DFT results

We ran DFT (PBEsol) on CoCu2 [Fm-3m] and found that its density of states within about 0.2 eV of the Fermi level is 1.780 states/eV per atom, its mean Fermi velocity is 1.564 10⁵ m/s, its spin polarisation near the Fermi level is -79.92 %, its largest spin moment on one atom is 1.512 μB, its elastic constant C11 is 138.3 GPa and its elastic constant C12 is 138.7 GPa.